At the HSE06 on r2SCAN+rVV10 geometries level, polar orthorhombic (Pca21) HfO2 with Sr on 3.12% of the cation sites and compensating vacancies on 1.56% of the O sites ((111) film at -1% biaxial strain, one quasi-random Hf31SrO63 cell, uniform polarization reversal with oxygen crossing the cation planes, through Pbcm) (remark: not checked against measurements) shows a ferroelectric switching barrier of 179.4 meV per formula unit. At the DFT-LDA level, wz-AlN:B,Lu with 8.33% B and 8.33% Lu as percentages of all cation sites (stress-free, one quasi-random Al40B4Lu4N48 cell, lowest unconstrained path found for polarization reversal in 48 formula units) (remark: not checked against measurements) shows a ferroelectric switching barrier of 81.6 meV per formula unit. At the DFT (PBEsol) level, polar orthorhombic (Pca21) ZrO2 with Ga on 3.12% of the cation sites and Ta on 3.12% of the cation sites (stress-free, one quasi-random Zr30GaTaO64 cell, uniform polarization reversal through the tetragonal structure) (remark: not checked against measurements) shows a ferroelectric switching barrier of 30.2 meV per formula unit, a ΔE between final and initial polarization states, E_final − E_initial, with dopants kept on their original sites of 0.3 meV per formula unit and a ferroelectric polarization P_s along c, half of the total reversal 2P_s of 52.1 μC/cm². According to DFT (PBEsol), La–Y co-doped polar o-phase Hf0.5Zr0.5O2 (Pca2_1) with La on 3.12% and Y on 3.12% of cation sites, compensated by vacancies on 1.56% of O sites (stress-free, one quasi-random Hf15Zr15LaYO63 cell, lowest unconstrained path found for polarization reversal in 32 formula units) (remark: not checked against measurements) has a ferroelectric switching barrier of 36.4 meV per formula unit.